Simulation summary

| Crystal | Space group | Case | Theory | Remark | Result |
|---|---|---|---|---|---|
| amorphous InGaZnO4 | - | O atom (bonded to 3 In and 1 Ga; 3.99 Å from the defect) at an O vacancy holding one H (charge +1; as H on metal; the missing O was bonded to 1 In and 2 Ga; nearest metals Ga at 1.9 Å, Ga at 2.1 Å, In at 2.3 Å, Zn at 2.8 Å and Zn at 3.1 Å) | HSE06 on r2SCAN geometries | such values missed their lab check; a learned potential made the glass; includes a lasting rearrangement of the glass | C_Q(¹⁷O) 3.71 MHz |
| alpha-quartz SiO2 | - | V(Si)–H(i) pair, charge 0, spin 1/2, about C1 symmetry, nucleus: Si with 4 O at 1.59 to 1.71 Å, 2.46 Å from the atom with the most spin | DFT-HSE06 | the isotropic part lacks core polarization | ²⁹Si A-tensor principal component of least magnitude 8.59 MHz; middle principal silicon-29 HFC value by magnitude 9.30 MHz; largest-magnitude principal component of A(²⁹Si) 10.8 MHz |
| monoclinic HfO2 | P21/c | interstitial Co, charge 0, spin 1/2, about C1 symmetry, nucleus: Co with 4 O at 1.92 to 2.16 Å and 5 Hf at 2.60 to 2.75 Å, part of the defect and with the most spin | r2SCAN on HSE06 geometries | - | Voronoi spin population of the atom 1.274 electrons |